DFT results

Compound; System; Theory; Remark; Result
a-InZnO (In:Zn = 2:1); "In atom (bonded to 5 O; to 6 O without the defect; 2.24 Å from the defect) at an O vacancy with one H 3.8 Å away (charge -1; as H on metal; the missing O was bonded to 3 In and 1 Zn; the metals nearest to the vacant site are Zn at 1.8 Å, In at 1.8 Å, In at 2.2 Å, Zn at 2.9 Å and In at 3.2 Å)"; LAK on r2SCAN geometries; "such values missed their lab check, which had only other elements; a learned potential made the glass; it may ionize in a larger cell; metals trap two of the electrons, and in HSE06 such forms are almost never as stable as charge +1"; quadrupole coupling C_Q of ¹¹⁵In 256 MHz
amorphous In-Ga-Zn oxide (In:Ga:Zn = 5:1:6); "In atom (with a share of the trapped electrons; neighbours O at 2.07, 2.16, 2.24 and 2.38 Å; nearest metal In at 2.90 Å; 3.94 Å from the defect) at interstitial H (charge -1; as a hydroxyl; nearest metals Zn at 2.3 Å, Zn at 2.4 Å, Zn at 2.5 Å, In at 2.9 Å and Zn at 2.9 Å)"; r2SCAN; "such values missed their lab check, which had only other elements; a learned potential made the glass; it may ionize in a larger cell; metals trap two of the electrons, and in HSE06 such forms are almost never as stable as charge +1; includes a lasting rearrangement of the glass"; "quadrupole coupling C_Q of ¹¹⁵In -308 MHz; field-gradient asymmetry η 0.33"
In-Ga-Zn oxide (amorphous, 2:3:1 metal atomic ratio); In atom (bonded to 5 O at 2.05 to 2.26 Å), defect-free, quenched sample 6; HSE06 on r2SCAN geometries; "such values missed their lab check, which had only other elements; a learned potential made the glass; the sign means little, as η is near 1"; quadrupole coupling C_Q of ¹¹⁵In 171 MHz
In-Ga-Zn oxide (amorphous, 10:1:1 metal atomic ratio); In atom (bonded to 5 O at 2.07 to 2.31 Å), defect-free, quenched sample 7; HSE06 on r2SCAN geometries; "such values missed their lab check, which had only other elements; a learned potential made the glass"; quadrupole coupling C_Q of ¹¹⁵In -183 MHz
In-Ga-Zn oxide (amorphous, 3:1:1 metal atomic ratio); In atom (bonded to 6 O at 2.12 to 2.25 Å) (the higher in coupling of 2 such), defect-free, quenched sample 7; r2SCAN; "such values missed their lab check, which had only other elements; a learned potential made the glass"; "quadrupole coupling C_Q of ¹¹⁵In 116 MHz; field-gradient asymmetry η 0.87"
amorphous-phase In2O3; "In atom (bonded to 5 O; to 6 O without the defect; 2.72 Å from the defect) at an O vacancy (charge +2; the missing O was bonded to 4 In; nearest metals In at 2.3 Å, In at 2.5 Å, In at 2.5 Å, In at 2.7 Å and In at 3.7 Å)"; r2SCAN; "such values missed their lab check, which had only other elements; a learned potential made the glass; the sign means little, as η is near 1"; "quadrupole coupling C_Q of ¹¹⁵In -249 MHz; field-gradient asymmetry η 0.97"
amorphous In-Ga oxide (In:Ga = 2:1); In atom (bonded to 6 O at 2.03 to 2.28 Å), defect-free, quenched sample 8; r2SCAN; "such values missed their lab check, which had only other elements; a learned potential made the glass"; "quadrupole coupling C_Q of ¹¹⁵In -241 MHz; field-gradient asymmetry η 0.62"
amorphous In-Ga oxide (In:Ga = 1:1); "In atom (bonded to 5 O; 3.56 Å from the defect) at interstitial H (charge +1; as a hydroxyl; nearest metals In at 2.6 Å, In at 2.6 Å, In at 3.0 Å, In at 3.4 Å and In at 3.4 Å)"; LAK on r2SCAN geometries; "such values missed their lab check, which had only other elements; a learned potential made the glass"; quadrupole coupling C_Q of ¹¹⁵In 187 MHz